Calculated properties

| Formula | Symmetry | Case | Functional | Remark | Result |
|---|---|---|---|---|---|
| bare Pt(111) | - | surface Pt atom (bonded to 9 Pt, and to O of the adsorbate; 0.1 Å above the adsorbate-free surface's top heavy atom; one of 3 alike) beside intact adsorbed RuO4, coverage 0.94 per nm² | r2SCAN on r2SCAN+rVV10 geometries | - | ground-state QTAIM charge of Pt 0.19 e; final-state partial charge on Pt from Bader analysis, including the charge of the core hole 0.20 e |
| Ga-site W near the a-Al₂O₃/a-InGa₃Zn₂O₈ interface | - | distance to interface 1 = 0.6 Å, in a-InGa₃Zn₂O₈, O coordination number 4 | r2SCAN meta-GGA | one site in one model; one charge is only metastable; the glass itself may hold the carrier; includes a wider rearrangement of the stack; not converged with the cell's size | defect level (+2/+1) above EV of a-InGa₃Zn₂O₈ 2.17 eV |
| amorphous mixed oxide of indium, gallium and zinc in the atomic proportions 2:1:2 | - | O atom (bonded to 2 In and 1 Ga; 3.36 Å from the defect) at an O vacancy (charge 0; the missing O was bonded to 2 Ga and 1 Zn; nearest metals Ga at 1.3 Å, Zn at 1.9 Å, Ga at 2.7 Å, Zn at 2.8 Å and In at 3.4 Å) | HSE06 on r2SCAN geometries | such values missed their lab check; a learned potential made the glass; includes a lasting rearrangement of the glass | C_Q(¹⁷O) 7.02 MHz |
| HCOOH* → HCOO* + H* on Mo(110) already carrying 4.5 × 10¹⁴ N(CH₃)₂/cm² | - | supercell area of 1.12 nm² | rev-vdW-DF2 | the barrier may be too high, as the path starts above the reactants' lowest state; the layer rearranges into a higher form than its reference, and a lower one may exist | r(O···H) of the scissile bond in the transition structure 1.16 Å; ν‡ (magnitude of the imaginary frequency, fixed slab) 581 cm^-1; net QTAIM charge on the adsorbate in the transition state -0.42 e; ΔZPE‡ (forward) -0.14 eV |
| CaF₂(111) slab | - | top Ca atom (originally bonded to 7 F) carrying 1 C2H5 (the surface has 1 F fewer), 1.52 nm² supercell | r2SCAN+rVV10 | - | Bader atomic charge of Ca 1.68 e; overall QTAIM (Bader) charge of the ligands -0.77 e; Δz(Ca), outward positive 0.01 Å; minimum bond length of the Ca atom to the surface 2.33 Å; CN of Ca to the surface (remaining bonds, excluding ligands) 6 |
| reaction SiH3CH3* → SiH2CH3* + H* on Si-terminated IrSi(011) (axes b < a < c) precovered with 4.4 PF3 per nm² | - | supercell area of 1.57 nm² | optB88-vdW//rev-vdW-DF2 | not checked against measurements | reaction energy with each species adsorbed separately -0.40 eV |
| pristine wurtzite ZnO(10-10) | - | adsorbed product of the step AlMe3 → AlMe2* + Me*, surface coverage 0.75 nm⁻² | r2SCAN on r2SCAN+rVV10 geometries | the product may have lower forms | ΔE_vac relative to the adsorbate-free surface -0.03 eV |
| low-density amorphous structure of InGaZnO₄ at 5.53 grams per cubic centimetre | - | O atom (bonded to 1 In and 2 Ga; 3.48 Å from the defect) at interstitial H (charge +1; as a hydroxyl; nearest metals In at 2.5 Å, In at 2.6 Å, Ga at 2.9 Å, In at 3.2 Å and In at 3.5 Å) | r2SCAN meta-GGA | such values missed their lab check; a learned potential made the glass | C_Q(¹⁷O) 5.60 MHz; quadrupolar asymmetry parameter ηQ 0.56 |
| m-hafnium(IV) oxide | - | substitutional zirconium on the hafnium site paired with substitutional carbon on the oxygen site (Zr_Hf–C_O), charge +1, spin 1/2, on the O site with 3 Hf at a mean 2.08 Å, about C1 symmetry, nucleus: Hf with 6 O at 2.07 to 2.25 Å and 1 C at 2.21 Å, 2.21 Å from the atom with the most spin | PBEsol on HSE06 geometries | - | spin density integrated over the atom's Voronoi cell 0.022 electrons |
| rutile tin(IV) oxide | P4₂/mnm, tetragonal | substitutional osmium on the tin site (Os_Sn), total spin moment of 3 μB in the +1 charge state and 2 μB in the 0 charge state | HISS | such values missed their lab check | relaxation energy in charge state +1, from the equilibrium geometry of charge state 0 0.77 eV; S (q = +1, from the q = 0 geometry) 15; effective vibrational quantum ħΩ at charge +1 along the generalized coordinate Q between charge states +1 and 0 44 meV; relaxation energy in charge state 0, from the equilibrium geometry of charge state +1 0.77 eV; S (q = 0, from the q = +1 geometry) 15; effective vibrational quantum ħΩ at charge 0 along the generalized coordinate Q between charge states +1 and 0 44 meV |
| cubic dysprosium sesquioxide | Ia-3, cubic | substitutional lithium on the dysprosium site (Li_Dy), 8a site, CN = 6 (O), d_avg = 2.28 Å | DD-RSH-CAM | this charge state isn't settled | nearest-neighbour Li–O distance, charge state +3 1.89 Å; displacement of Li from the lattice site in charge state +3 0.66 Å; nearest-neighbour Li–O distance, charge state +2 1.94 Å; displacement of Li from the lattice site in charge state +2 0.77 Å; nearest-neighbour Li–O distance, charge state +1 1.91 Å; displacement of Li from the lattice site in charge state +1 0.70 Å |
| orthorhombic palladium monosilicide | Pnma, orthorhombic | free-standing (001) nanofilm (thickness 1.84 nm), [010] transport at 300 K, 24 atomic layers, two Si-terminated surfaces with an as-cut outer Si–Pd interlayer distance of 0.73 Å | PBEsol + non-self-consistent spin-orbit coupling on rescaled r2SCAN geometries | not checked against measurements | width-normalized ballistic conductance at ΔEF = -0.2 eV 11.9 G₀/nm; width-normalized ballistic conductance at ΔEF = -0.1 eV 11.4 G₀/nm; width-normalized ballistic conductance at ΔEF = +0.1 eV 10.9 G₀/nm; width-normalized ballistic conductance at ΔEF = +0.2 eV 11.0 G₀/nm |
| cubic OsAl | Pm-3m, cubic | gallium impurity atoms dissolved, chemical-potential range limited by precipitation of the pure elements or by vacancies forming spontaneously, without other compounds as competing phases | optB86b-vdW on r2SCAN geometries | the same calculation in r2SCAN missed its lab check; this route is in doubt | activation energy for Os-vacancy-mediated diffusion at equilibrium under Os-rich conditions, referenced to the most stable site 4.32 eV; activation energy for Al-vacancy-mediated diffusion at equilibrium under Os-rich conditions, referenced to the most stable site 5.65 eV; activation energy for Os-vacancy-mediated diffusion at equilibrium under Al-rich conditions, referenced to the most stable site 3.34 eV; activation energy for Al-vacancy-mediated diffusion at equilibrium under Al-rich conditions, referenced to the most stable site 7.62 eV |
| amorphous InZnO_x (In/Zn = 2/1) | - | O atom (bonded to 3 In and 1 Zn; 3.06 Å from the defect) at an O vacancy (charge +2; the missing O was bonded to 4 In and 1 Zn; nearest metals In at 2.3 Å, In at 2.3 Å, Zn at 2.4 Å, In at 2.4 Å and In at 2.5 Å) | LAK on r2SCAN geometries | such values missed their lab check; a learned potential made the glass | C_Q(¹⁷O) -3.15 MHz |
| α-cristobalite SiO₂(101) surface with a single-silanol density of 4.9 nm⁻² | - | reaction O-InCl2* + Sb(SiMe3)3 → O-InCl(Sb(SiMe3)2)* + SiMe3Cl (ligand swap with a co-reactant; following O-H* + InCl3 → O-InCl2* + HCl; the grafted In is bonded to one O and one OH of the surface), 1.63 nm² supercell | HSE06-D3(BJ)//r2SCAN+rVV10 | not checked against measurements | adsorption energy of the reactant before it reacts (negative values mean binding) -1.80 eV; net reaction energy including product desorption, from separated reactants to separated products -1.36 eV; energy of reaction from isolated reactants to adsorbed products, before any product desorbs -2.10 eV; energy needed to release the adsorbed product into the gas phase 0.74 eV |
| Ru(0001) surface with a 1/4 ML p(2×2) oxygen adlayer in hcp hollow sites | - | N atom (bonded to O and Co) of intact adsorbed Co(CO)3(NO), surface coverage 0.99 nm⁻² | RPBE ΔSCF on r2SCAN+rVV10 geometries | its lab check passed, but had no case like this | N 1s binding energy (referenced to the Fermi level, calibrated to one measured line) 400.23 eV |